1. Ni2PtAu [Pmmm]: DFT-r2SCAN main component V_zz of the EFG tensor at Ni -2.17 ×10²¹ V/m², electric field gradient asymmetry η at the nickel nucleus 0.71, abs(C_Q) for Ni 8.49 MHz, maximum nickel nuclear quadrupole resonance (NQR) frequency 4.59 MHz